compound & space group & case & method & theoretical largest gap near EF [eV] & theoretical E_gap (HOMO-LUMO) [eV] \\
\hline
In2Ga3As4Sb & I-4m2, tetragonal & - & HSE06 & 0.425 & 0.425 \\
Ga5Al3Sb8 & Pm, monoclinic & - & PBEsol & 0.253 & 0.253 \\
K2AlH5 & P4/mmm, tetragonal & Si atom occupying an Al lattice site (Si_Al), substituted fraction x = 1/4 & HSE06 & 2.627 & 0.000 \\
W3MoS2Te6 & Pmm2 & neutral S vacancy, 24-atom cell & HSE06 & 0.234 & 0.234 \\